Computed values

* reaction Mo(acac)2* + O* → Mo(acac)* + CH3C(O)2CHC(CH3)O* on Mo(110), acac: acetylacetonate: optB88-vdW//rev-vdW-DF2 (remark: this method puts whole depositions too far uphill) surface reaction energy ΔE, each adsorbate in its own cell 1.50 eV
* SiH2OH* → SiH2* + OH* on Ru(10-11): RPBE//rev-vdW-DF2 (remark: not checked against measurements) surface reaction energy ΔE, each adsorbate in its own cell 0.67 eV
* β-phase Si3N4 (0001) facet with areal densities [Si-H] = 6.0 nm⁻² and [NH] = 6.0 nm⁻², reaction N-H* + RuO4 → N-RuO3(OH)*, A = 1.50 nm² per cell: r²SCAN+rVV10 (remark: not checked against measurements) ΔE, separated reactants → adsorbed products 0.78 eV
* SiO2(101) (α-cristobalite, 4.9 single silanols/nm²), reaction O-SiHMe2* + H → O-SiMe2* + H2 (hydrogen abstraction by a radical; following O-H* + SiH2Me2 → O-SiHMe2* + H2; the grafted Si is bonded to one O of the surface), in-plane supercell area of 1.63 nm²: rev-vdW-DF2//r²SCAN+rVV10 (remark: not checked against measurements) energy of reaction ΔE_r (reactants and products both separated) -0.66 eV, reaction energy from isolated reactants to adsorbed products (before desorption) -0.70 eV, volatile by-product desorption energy 0.04 eV